Computed values

1. *CH3CC → *CH2CC + *H over W(110): r2SCAN+rVV10//rev-vdW-DF2 (remark: the same calculation in rev-vdW-DF2 missed its lab check) activation energy from the adsorbed reactant 0.73 eV